Computed values

Within DFT (PBEsol), tetragonal K₂CdSiTe₄ (No. 121) (+1.2% shear, axes [110] and [001]) is found to have a calculated band gap of 0.94 eV.
GaPSe3Te (P1) was studied in r2SCANh+SOC, where its calculated band gap equals 1.48 eV.